Computed values

Mn2Co2NiRhSn2 (space group P-4m2) by r2SCAN → net moment 1.38 μB per atom
La2CoHfO6 (space group P21/c) by r2SCAN+U+rVV10 → lowest optical vibration at Γ 77 cm⁻¹
LaSc2S4 (space group Cmcm, No. 63) by r2SCAN → net moment 0.00 μB per atom
Ca2NiCuAs2(11-24) (space group P-6m2, No. 187), NSP calculation by r2SCAN+rVV10 → work function 3.86 eV
Hf3Si3SbAs2 (space group C2/m) by r2SCAN → net moment 0.00 μB per atom
Na6HgTe3 (space group I4/mmm) by r2SCAN+rVV10 → energy of formation -0.97 eV per atom
HfTa2N2Se2 (space group P-3m1, No. 164) by r2SCAN → shear modulus 48 GPa, Young's modulus 116 GPa
CsIr4Al3Sb (space group P4/nmm, No. 129) by r2SCAN+rVV10 → net moment 0.00 μB per atom
NiAg2In6 (space group P-3m1) by PBEsol → bulk modulus 67 GPa
RhPtSb (space group Pnma, No. 62) by r2SCAN → volume 17.1 Å³ per atom
Ta2C(0001) (space group P6_3mc, No. 186) by PBEsol → surface energy 2.90 J/m²
HfF3 (space group Pnma, No. 62) by r2SCAN → volume 11.8 Å³ per atom
PtZn3 (space group Pm-3m, No. 221) by r2SCAN+rVV10 → shear modulus 50 GPa, Young's modulus 136 GPa
LiBaAl3N4 (space group P-1, No. 2) by HSE06 → volume 12.0 Å³ per atom
Nb4CoGa (space group P4/mcc) by revTPSS → calculated band gap 0.00 eV
monoclinic TiO by r2SCAN (remark: the magnetic order is undecided) → largest atomic moment 0.23 μB, magnetisation 0.00 T, size of the spin polarisation at Fermi level 0.00 %, lead of parallel spins over the best other order -3 meV per magnetic atom
BaNi2Ge2(001) (space group I4/mmm, No. 139), NSP calculation by r2SCAN+rVV10 → work function 1.55 eV
SrAl2ThO6 (space group P4/mmm, No. 123) by r2SCAN → electronic permittivity by r2SCAN 4.08
CsCl-type KI by r2SCAN+rVV10 → shear modulus 9 GPa, Young's modulus 22 GPa [observed: KI (Fm-3m): Young's modulus = 15 GPa (polycrystal, 298 K); KI (NaCl structure, Fm-3m): shear modulus = 5.96 GPa (polycrystal, 298 K, Voigt-Reuss-Hill average of single-crystal constants, from single-crystal elastic constants)]
Rb3GdSc2O6 (space group I-42d, No. 122) by r2SCAN → energy of formation -2.84 eV per atom
ordered CdTe0.5S0.5 (space group R3m, No. 160), v_Cd× defect, μ_Cd at the Cd-rich limit by r2SCAN+rVV10 → defect formation energy 2.27 eV
V2O5 (space group I4/m, No. 87) by r2SCAN+D4 → mean surface energy of the equilibrium shape 0.22 J/m², share of the equilibrium shape on its main form of face 82 %, flatness of the equilibrium shape 1, elongation of the equilibrium shape 3, sphericity of the equilibrium shape 0.74, formation energy of a 5 nm particle -2.431 eV per atom
ordered Mg0.625Hg0.375(10-12) (space group P6_3/mcm, No. 193) by r2SCAN → work function 3.83 eV
RhIrPt (space group P4/nmm) by r2SCAN → net moment 0.00 μB per atom
Ca3LaH9 (space group Cm, No. 8) by r2SCAN → density 2.68 g/cm³, energy above competing phases 35 meV/atom, cohesive energy 3.05 eV/atom
Ca4Ga6O13 (space group I-43m, No. 217) by HSE06 → calculated band gap 4.81 eV
Co3Mn4O14 (space group Cc, No. 9) by r2SCAN+U+rVV10 → energy of formation -1.34 eV per atom
LaZnPO (space group P4/nmm, No. 129) by r2SCAN+rVV10 → net moment 0.00 μB per atom
YAlSe2 (space group R-3m, No. 166) by r2SCAN+rVV10 → density 4.40 g/cm³, energy above competing phases 359 meV/atom, cohesive energy 4.59 eV/atom
Na11Sb3S16 (space group P1) by HSE06 → calculated least direct gap 2.87 eV
ScRu3Be2Al6 (space group P6/mmm, No. 191) by PBEsol → bulk modulus 150 GPa
TlMgHgNbO6 (space group R3, No. 146) by r2SCAN → net moment 0.00 μB per atom